DFT results

compound; space group; case; method; remark; result
AuCu4Al5; C2/m, no. 12; -; PET-OMat-S (machine-learned potential); -; "GH 54.86 GPa; E_VRH 141.1 GPa"
CuAu-I-type GaAs0.5Sb0.5; -; on the lattice of Al2AsSb; DFT-LDA; doubtful; "GH 35.67 GPa; E_VRH 89.25 GPa; C11 111.4 GPa; C12 26.40 GPa; C13 41.58 GPa; C33 96.33 GPa"
GeSi11; Pmm2, no. 25; -; MACE-MPA-0 (machine-learned potential); -; "GH 48.17 GPa; E_VRH 121.5 GPa; Poisson's ratio (Hill) 0.261; empirical Vickers hardness estimate 7.274 GPa; polycrystalline longitudinal elastic wave velocity vl 7.632 km s⁻¹; speed of sound (shear waves, polycrystal) 4.341 km s⁻¹"
Ga3PAsSb; P3m1, no. 156; -; GGA-PBEsol; doubtful: the k-mesh, or the interpolation on it, may be too coarse; "GH 36.74 GPa; E_VRH 92.80 GPa; C11 116.8 GPa; C12 43.94 GPa; Poisson's ratio (Hill) 0.263; empirical Vickers hardness estimate 5.548 GPa"